Compound, Symmetry, System, Functional, Frontier d bandwidth W_d [eV], Magnitude of the largest tight-binding hopping matrix element of the frontier d bands [eV], Dimensionality of the network of ions linked by large transfer integrals, Energy spread of the frontier d-orbital levels [eV]
monoclinic Cu(NO3)2 (copper nitrate), P21/c, -, GGA-PBEsol, 1.24, 0.148, 2, 0.00
tetragonal K2NbI4F2, I4/mmm, bands: r2scan, r²SCAN, 0.50, 0.061, 2, 0.00
VOF2·H2O, Cm, bands: r2scan, r²SCAN, 1.39, 0.180, 2, 0.00